Simulation summary

tetragonal Pd5Al in P4/mmm by HSE06 => density of states within about 0.2 eV of the Fermi energy 0.687 states/eV per atom
hexagonal Y3Co2Zn4 in P-6 by rMS-RPBEl => density of states within about 0.2 eV of the Fermi energy 0.778 states/eV per atom
tetragonal Hf2Ge in I4/mcm, -0.8% biaxial strain in the (110) plane by HSE06 => density of states within about 0.2 eV of the Fermi energy 0.335 states/eV per atom, ΔE vs. the undeformed cell 2.087 meV/atom, mean in-plane stress (negative in compression) -2.372 GPa
trigonal Sr2Ni3 in P-3m1 by PBEsol => density of states within about 0.2 eV of the Fermi energy 0.870 states/eV per atom, modulus of rigidity (Hill average) 19.19 GPa, E_VRH 49.70 GPa, elastic stiffness coefficient c11 127.3 GPa, elastic stiffness coefficient c12 40.59 GPa, elastic stiffness coefficient c13 7.09 GPa